First-principles data

beta-Si3N4 (P63/m, hexagonal), [0001] axis strained uniaxially by +0.75% by PET-OMAD-S+D3(BJ) (machine-learned potential) → E_strain 0.883 meV atom⁻¹, uniaxial stress σ (positive in tension) 3.493 GPa
Bi2O2Se (I4/mmm), +1.5% uniaxial strain along [001] by PBE → E_strain 1.125 meV atom⁻¹, uniaxial stress σ (positive in tension) 1.494 GPa
PtPdSi2 (Pmn21), -1.6% biaxial strain in the (001) plane by PET-OMat-S (machine-learned potential) → E_strain 5.810 meV atom⁻¹, average in-plane stress (tensile positive) -3.831 GPa
InAlO3 (R3m, rhombohedral), [0001] axis strained uniaxially by +0.8% by SevenNet-l3i5+D3(BJ) (machine-learned potential) → E_strain 0.525 meV atom⁻¹, uniaxial stress σ (positive in tension) 1.905 GPa
TiMoN2 (P-6), +2% uniaxial strain along [11-20], other dimensions held by r²SCAN → E_strain 6.021 meV atom⁻¹, uniaxial stress σ (positive in tension) 9.406 GPa
Co3O4 (Fd-3m, cubic), +4.5% (001) biaxial strain, out-of-plane dimension fixed by PBE (remark: doubtful) → E_strain 48.54 meV atom⁻¹, average in-plane stress (tensile positive) 17.41 GPa
Pb6SnSe7 (I4/mmm, tetragonal), [001] axis strained uniaxially by +1% by GFN1-xTB (tight binding) → E_strain 2.074 meV atom⁻¹, uniaxial stress σ (positive in tension) 2.494 GPa
GeSiO4 (C2, monoclinic), [001] axis strained uniaxially by -4.5% by rigid-ion Morse (force field) → E_strain 4.384 meV atom⁻¹, uniaxial stress σ (positive in tension) -2.076 GPa
α-quartz SiO2 (P3121), +3% biaxial strain in the (11-20) plane by PBE → E_strain 6.834 meV atom⁻¹, average in-plane stress (tensile positive) 3.192 GPa
Ta2W3Ge5Si5 (Cm, monoclinic), [010] axis strained uniaxially by -2.4% by PET-OMAD-S (machine-learned potential) → E_strain 9.678 meV atom⁻¹, uniaxial stress σ (positive in tension) -9.176 GPa
wurtzite AlSb, biaxially strained by -0.75% in the (0001) plane by MACE-MPA-0+D3(BJ) (machine-learned potential) → E_strain 1.162 meV atom⁻¹, average in-plane stress (tensile positive) -0.866 GPa
ZrSi3O8 (C2), +1.5% shear strain between [010] and [100] by PET-OMat-S (machine-learned potential) → E_strain 0.437 meV atom⁻¹, τ_shear 0.436 GPa
MoCoAl10 (R-3), +2.4% biaxial strain in the (0001) plane by EAM (force field) (remark: doubtful: it relaxed to a cell whose proportions differ from the given one's by over 8%) → E_strain 7.802 meV atom⁻¹, average in-plane stress (tensile positive) 2.915 GPa
SnSiGe2 (R3m, rhombohedral), biaxially strained by +2% in the (10-10) plane by PET-OMAD-S (machine-learned potential) → E_strain 6.701 meV atom⁻¹, average in-plane stress (tensile positive) 2.150 GPa
WGeSiO6 (P2, monoclinic), [001] axis strained uniaxially by +1.5% by PBE → E_strain 0.379 meV atom⁻¹, uniaxial stress σ (positive in tension) 0.605 GPa
PbCdTe2 (R-3m, rhombohedral), biaxially strained by +0.5% in the (0001) plane by PBE → E_strain 0.254 meV atom⁻¹, average in-plane stress (tensile positive) 0.307 GPa
Ti2Nb3VN6 (P3m1), +1% biaxial strain in the (0001) plane by PET-OMat-S (machine-learned potential) → E_strain 1.668 meV atom⁻¹, average in-plane stress (tensile positive) 2.145 GPa
InAlN2 (P3m1, trigonal), biaxially strained by -0.8% in the (0001) plane by CHGNet 0.3.0+D3(BJ) (machine-learned potential) → E_strain 1.047 meV atom⁻¹, average in-plane stress (tensile positive) -1.498 GPa
B2 LuIr (Pm-3m), +0.5% biaxial strain in the (001) plane by r²SCAN → E_strain 0.658 meV atom⁻¹, average in-plane stress (tensile positive) 1.476 GPa
skutterudite CoAs3, strained +1.5% in shear between [001] and [110] by MACE-MPA-0 (machine-learned potential) → E_strain 0.797 meV atom⁻¹, τ_shear 0.959 GPa
InGaSeTe (Ima2, orthorhombic), biaxially strained by +1% in the (001) plane by PBEsol → E_strain 0.985 meV atom⁻¹, average in-plane stress (tensile positive) 0.634 GPa
high-temperature clinoenstatite (MgSiO3), biaxially strained by -1% in the (010) plane by PBE → E_strain 1.796 meV atom⁻¹, average in-plane stress (tensile positive) -2.486 GPa
Sc3Zn2CdGa3O12 (Cm, monoclinic), [010] axis strained uniaxially by -2% by PBEsol → E_strain 2.545 meV atom⁻¹, uniaxial stress σ (positive in tension) -3.394 GPa
YSc2InN4 (I-4m2, tetragonal), [001] axis strained uniaxially by -3% by MACE-MPA-0 (machine-learned potential) → E_strain 10.07 meV atom⁻¹, uniaxial stress σ (positive in tension) -8.867 GPa
CuAlTe2 (P3m1), -3% biaxial strain in the (0001) plane, other dimensions held by PET-OMAD-S (machine-learned potential) → E_strain 21.18 meV atom⁻¹, average in-plane stress (tensile positive) -4.433 GPa
Ru2NiAl3 (Cmmm), +1.5% biaxial strain in the (001) plane by LDA → E_strain 6.770 meV atom⁻¹, average in-plane stress (tensile positive) 5.803 GPa
Sc2GaAlO6 (P-6m2, hexagonal), biaxially strained by -3% in the (0001) plane by LDA (remark: doubtful) → E_strain 23.57 meV atom⁻¹
WS3 (Pm-3m, cubic), biaxially strained by +2.4% in the (111) plane by rev-vdW-DF2 (remark: doubtful) → E_strain 10.22 meV atom⁻¹
HgMgS2 (P3m1, trigonal), [0001] axis strained uniaxially by -1% by BLYP → E_strain 0.538 meV atom⁻¹, uniaxial stress σ (positive in tension) -0.635 GPa
CdMgSn2O6 (R3, rhombohedral), biaxially strained by +2.4% in the (11-20) plane by MACE-MPA-0 (machine-learned potential) → E_strain 9.299 meV atom⁻¹, average in-plane stress (tensile positive) 4.778 GPa
AlCl3 (C2/m, monoclinic), biaxially strained by +1% in the (001) plane by revPBE+D3(BJ) → E_strain 1.375 meV atom⁻¹, average in-plane stress (tensile positive) 1.005 GPa
ZnGa2Se4 (Ama2), -0.5% biaxial strain in the (001) plane by PBEsol → E_strain 0.347 meV atom⁻¹, average in-plane stress (tensile positive) -0.271 GPa